First-principles data

With LAK on r2SCAN geometries, we obtain for a Zn atom (bonded to 4 O at 1.89 to 2.07 Å) in InGaZnO4 (amorphous, low density, 5.53 g/cm³) (melt-quench model no. 5, without defects) (remark: such values missed their lab check; a learned potential made the glass) a C_Q(⁶⁷Zn) of -20.9 MHz.
Calculations on a Zn atom (bonded to 4 O; 3.47 Å from the defect) at interstitial H (charge +1; as a hydroxyl; nearest metals Zn at 2.3 Å, Zn at 2.4 Å, Zn at 2.4 Å, Zn at 2.6 Å and Zn at 2.7 Å) in non-crystalline In–Ga–Zn oxide with [In]:[Ga]:[Zn] = 1:1:4 with DFT-r2SCAN (remark: such values missed their lab check; a learned potential made the glass; includes a lasting rearrangement of the glass) yield a C_Q(⁶⁷Zn) of -10.1 MHz and a η_Q of 0.70.
With r2SCAN with semicore states, we obtain for a Zn atom (bonded to 4 O at 1.89 to 2.02 Å) in amorphous In-Ga-Zn oxide (In:Ga:Zn = 2:2:1) (defect-free, quenched sample 3) (remark: such values missed their lab check; a learned potential made the glass) a C_Q(⁶⁷Zn) of -25.7 MHz.
Calculations on a Zn atom (bonded to 5 O at 2.01 to 2.34 Å) in amorphous In-Ga-Zn oxide (In:Ga:Zn = 2:1:1) (defect-free, quenched sample 4) with HSE06 on r2SCAN geometries (remark: such values missed their lab check; a learned potential made the glass) yield a C_Q(⁶⁷Zn) of 5.1 MHz.